{"formula": "otherwise H-covered Si(001)-(2×1) with SB steps (rebonded)", "case": "reaction H2Se(g) → SeH* + H* (dissociative adsorption) at two neighbouring rebonded atoms at a step's foot (bare Si and bare Si), lateral cell area of 4.73 nm²", "xc": "transition-state theory on r2SCAN+rVV10", "remark": "this method missed its lab check on barriers", "log10 of the gas-surface reaction rate in s⁻¹ per free site at a reactant gas pressure of 1 Torr and 400 °C": 4.1, "log10 of the gas-surface reaction rate in s⁻¹ per free site at a reactant gas pressure of 1 Torr and 600 °C": 3.9, "log10 of the gas-surface reaction rate in s⁻¹ per free site at a reactant gas pressure of 1 Torr and 800 °C": 3.8, "log10 of the gas-surface reaction rate in s⁻¹ per free site at a reactant gas pressure of 1 Torr and 1000 °C": 3.7, "log10 of the rate constant in s⁻¹ from the adsorbed state at 400 °C": 11.5, "log10 of the rate constant in s⁻¹ from the adsorbed state at 600 °C": 11.6}
{"formula": "α-cristobalite SiO2(101) with 4.9 F per nm²", "case": "etch step (*O)2SiF2 + H2O(g) → (*O)SiF2(OH) + *OH (H2O breaking the Si-O back bond; once the site has reacted with 1 HF), 1.63 nm² cell", "xc": "transition-state theory on HSE06-D3(BJ)//r2SCAN+rVV10 with a CCSD(T) cluster correction", "remark": "r2SCAN+rVV10 missed its lab check on barriers; a lower path may exist", "log₁₀[r(1 Torr, 25 °C)/s⁻¹] for reaction from the gas phase (r per free site)": -16.3, "log₁₀[r(1 Torr, 250 °C)/s⁻¹] for reaction from the gas phase (r per free site)": -8.4, "log₁₀[r(1 Torr, 600 °C)/s⁻¹] for reaction from the gas phase (r per free site)": -4.1, "log10 of the rate constant in s⁻¹ for reaction from the adsorbed state at 25 °C": -9.7, "log10 of the rate constant in s⁻¹ for reaction from the adsorbed state at 250 °C": -0.8}